Computed values

tellurium-doped Hf0.5Zr0.5O2 in the polar Pca2_1 phase, Te on 12.5% of cation sites, zero stress, single Hf14Zr14Te4O64 SQS, single domain, axis 1 ∥ long axis, axis 3 ∥ P (fluorite reference) / r²SCAN (remark: not checked against measurements) / stiffness tensor element c44: 90 GPa / stiffness tensor element c55: 88 GPa / stiffness tensor element c66: 107 GPa
Y- and Ta-codoped o-HfO2 (Pca2₁), Y at 3.12% and Ta at 3.12% of the cation sublattice, zero stress, single Hf30YTaO64 SQS, single domain, axis 1 ∥ long axis, axis 3 ∥ P (fluorite reference) / r²SCAN (remark: not checked against measurements) / stiffness tensor element c44: 96 GPa / stiffness tensor element c55: 91 GPa / stiffness tensor element c66: 134 GPa
polar orthorhombic (Pca21) Hf0.5Zr0.5O2 with Nb on 12.5% of the cation sites and compensating vacancies on 3.12% of the cation sites, stress-free, one quasi-random Zr14Hf13Nb4O64 cell, single domain, axis 1 the long one and 3 along the polarization as counted from fluorite / HSE (remark: not checked against measurements) / stiffness tensor element c44: 81 GPa / stiffness tensor element c55: 71 GPa / stiffness tensor element c66: 113 GPa
polar orthorhombic HfO2 (space group 29) with cation-site Mg at 3.12% and compensating O vacancies on 1.56% of the O sublattice, (001) film, -2% biaxial strain, Hf31MgO63 SQS cell, single domain, axis 1 = long axis, axis 3 ∥ P (fluorite reference) / r²SCAN (remark: not checked against measurements) / stiffness tensor element c44: 94 GPa / stiffness tensor element c55: 98 GPa / stiffness tensor element c66: 143 GPa
polar orthorhombic (Pca21) Hf0.5Zr0.5O2 with Tb on 12.5% of the cation sites and compensating vacancies on 3.12% of the O sites, stress-free, one quasi-random Hf14Zr14Tb4O62 cell, single domain, axis 1 the long one and 3 along the polarization as counted from fluorite / HSE (remark: not checked against measurements) / stiffness tensor element c44: 76 GPa / stiffness tensor element c55: 56 GPa / stiffness tensor element c66: 96 GPa
polar orthorhombic Hf0.5Zr0.5O2 (space group 29) with cation-site La at 6.25% and compensating O vacancies on 1.56% of the O sublattice, (001) film, 0% biaxial strain, Hf15Zr15La2O63 SQS cell, single domain, axis 1 = long axis, axis 3 ∥ P (fluorite reference) / LDA (remark: not checked against measurements) / stiffness tensor element c44: 86 GPa / stiffness tensor element c55: 84 GPa / stiffness tensor element c66: 117 GPa
polar orthorhombic ZrO2 (space group 29) with cation-site Ba at 3.12% and compensating O vacancies on 1.56% of the O sublattice, (111) film, +2% biaxial strain, Zr31BaO63 SQS cell, single domain, axis 1 = long axis, axis 3 ∥ P (fluorite reference) / GGA-PBEsol (remark: not checked against measurements) / stiffness tensor element c44: 72 GPa / stiffness tensor element c55: 59 GPa / stiffness tensor element c66: 90 GPa
orthorhombic Pca2_1 Hf0.5Zr0.5O2 with La and Ti on 6.25% and 3.12% of the cation sites and compensating V_O on 1.56% of the O sites, zero stress, single Zr15Hf14La2TiO63 SQS, single domain, axis 1 ∥ long axis, axis 3 ∥ P (fluorite reference) / r²SCAN (remark: not checked against measurements) / stiffness tensor element c44: 81 GPa / stiffness tensor element c55: 65 GPa / stiffness tensor element c66: 104 GPa
cerium-doped HfO2 in the polar Pca2_1 phase, Ce on 6.25% of cation sites, (001) film, -3% biaxial strain, Hf30Ce2O64 SQS cell, single domain, axis 1 = long axis, axis 3 ∥ P (fluorite reference) / GGA-PBEsol (remark: not checked against measurements) / stiffness tensor element c44: 93 GPa / stiffness tensor element c55: 101 GPa / stiffness tensor element c66: 150 GPa
polar orthorhombic (Pca21) ZrO2 with Ge on 3.12% of the cation sites and uncompensated vacancies on 3.12% of the O sites, stress-free, one quasi-random Zr31GeO62 cell, single domain, axis 1 the long one and 3 along the polarization as counted from fluorite / HSE (remark: not checked against measurements) / stiffness tensor element c44: 83 GPa / stiffness tensor element c55: 76 GPa / stiffness tensor element c66: 107 GPa
O-deficient orthorhombic Pca2_1 ZrO2 with uncompensated vacancies on 3.12% of the O sites, (001) thin film biaxially strained by -2%, Zr32O62 simulation cell, single-domain state, x_1 along the long axis, x_3 along P measured from fluorite / r²SCAN (remark: not checked against measurements) / stiffness tensor element c44: 89 GPa / stiffness tensor element c55: 96 GPa / stiffness tensor element c66: 141 GPa
Pca2₁ ZrO2 with 12.5% Ga on cation sites and 6.25% F on anion sites, zero stress, single Zr28Ga4O60F4 SQS, single domain, axis 1 ∥ long axis, axis 3 ∥ P (fluorite reference) / GGA-PBEsol (remark: not checked against measurements) / stiffness tensor element c44: 70 GPa / stiffness tensor element c55: 43 GPa / stiffness tensor element c66: 84 GPa
polar orthorhombic HfO2 (space group 29) with cation-site Sm at 18.8% and compensating O vacancies on 4.69% of the O sublattice, zero stress, single Hf26Sm6O61 SQS, single domain, axis 1 ∥ long axis, axis 3 ∥ P (fluorite reference) / r²SCAN (remark: not checked against measurements; the polar phase is strongly distorted) / stiffness tensor element c44: 77 GPa / stiffness tensor element c55: 63 GPa / stiffness tensor element c66: 77 GPa
polar orthorhombic ZrO2 (space group 29) with cation-site Bi at 12.5% and compensating O vacancies on 3.12% of the O sublattice, zero stress, single Zr28Bi4O62 SQS, single domain, axis 1 ∥ long axis, axis 3 ∥ P (fluorite reference) / r²SCAN (remark: not checked against measurements) / stiffness tensor element c44: 73 GPa / stiffness tensor element c55: 42 GPa / stiffness tensor element c66: 88 GPa
polar orthorhombic ZrO2 (space group 29) with cation-site Sr at 3.12% and compensating O vacancies on 1.56% of the O sublattice, zero stress, single Zr31SrO63 SQS, single domain, axis 1 ∥ long axis, axis 3 ∥ P (fluorite reference) / r²SCAN (remark: not checked against measurements) / stiffness tensor element c44: 82 GPa / stiffness tensor element c55: 76 GPa / stiffness tensor element c66: 108 GPa
polar orthorhombic ZrO2 (space group 29) with cation-site Sr at 9.38% and compensating O vacancies on 4.69% of the O sublattice, zero stress, single Zr29Sr3O61 SQS, single domain, axis 1 ∥ long axis, axis 3 ∥ P (fluorite reference) / r²SCAN (remark: not checked against measurements) / stiffness tensor element c44: 66 GPa / stiffness tensor element c55: 52 GPa / stiffness tensor element c66: 76 GPa
La- and Mo-codoped o-ZrO2 (Pca2₁), La at 6.25% and Mo at 3.12% of the cation sublattice, zero stress, single Zr29La2MoO64 SQS, single domain, axis 1 ∥ long axis, axis 3 ∥ P (fluorite reference) / LDA (remark: not checked against measurements) / stiffness tensor element c44: 81 GPa / stiffness tensor element c55: 81 GPa / stiffness tensor element c66: 115 GPa
polar orthorhombic (Pca21) ZrO2 with La on 12.5% of the cation sites and compensating vacancies on 3.12% of the O sites, (001) film at 0% biaxial strain, one quasi-random Zr28La4O62 cell, single domain, axis 1 the long one and 3 along the polarization as counted from fluorite / GGA-PBEsol (remark: not checked against measurements; the polar phase is strongly distorted) / stiffness tensor element c44: 62 GPa / stiffness tensor element c55: 55 GPa / stiffness tensor element c66: 73 GPa
O-deficient orthorhombic Pca2_1 Hf0.25Zr0.75O2 with uncompensated vacancies on 3.12% of the O sites, zero stress, single Zr24Hf8O62 SQS, single domain, axis 1 ∥ long axis, axis 3 ∥ P (fluorite reference) / GGA-PBEsol (remark: not checked against measurements) / stiffness tensor element c44: 83 GPa / stiffness tensor element c55: 87 GPa / stiffness tensor element c66: 124 GPa
orthorhombic Pca2_1 Hf0.5Zr0.5O2 doped with Ge on 6.25% of the cation sites, with uncompensated vacancies on 1.56% of the O sites, zero stress, single Hf15Zr15Ge2O63 SQS, single domain, axis 1 ∥ long axis, axis 3 ∥ P (fluorite reference) / r²SCAN (remark: not checked against measurements) / stiffness tensor element c44: 81 GPa / stiffness tensor element c55: 71 GPa / stiffness tensor element c66: 108 GPa
vacancy-compensated, anion-doped Pca2₁ HfO2 with N on 3.12% of anion sites and 1.56% of O sites empty, (111) thin film biaxially strained by 0%, Hf32O61N2 simulation cell, single-domain state, x_1 along the long axis, x_3 along P measured from fluorite / LDA (remark: not checked against measurements) / stiffness tensor element c44: 91 GPa / stiffness tensor element c55: 96 GPa / stiffness tensor element c66: 132 GPa
Sc- and V-codoped o-ZrO2 (Pca2₁), Sc at 3.12% and V at 3.12% of the cation sublattice, zero stress, single Zr30ScVO64 SQS, single domain, axis 1 ∥ long axis, axis 3 ∥ P (fluorite reference) / GGA-PBEsol (remark: not checked against measurements) / stiffness tensor element c44: 76 GPa / stiffness tensor element c55: 74 GPa / stiffness tensor element c66: 107 GPa
orthorhombic Pca2_1 ZrO2 with Y and Ce on 6.25% and 3.12% of the cation sites and compensating V_O on 1.56% of the O sites, zero stress, single Zr29Y2CeO63 SQS, single domain, axis 1 ∥ long axis, axis 3 ∥ P (fluorite reference) / GGA-PBEsol (remark: not checked against measurements) / stiffness tensor element c44: 73 GPa / stiffness tensor element c55: 71 GPa / stiffness tensor element c66: 101 GPa
polar orthorhombic HfO2 (space group 29) with cation-site Cd at 3.12% and compensating O vacancies on 1.56% of the O sublattice, zero stress, single Hf31CdO63 SQS, single domain, axis 1 ∥ long axis, axis 3 ∥ P (fluorite reference) / HSE (remark: not checked against measurements) / stiffness tensor element c44: 92 GPa / stiffness tensor element c55: 84 GPa / stiffness tensor element c66: 124 GPa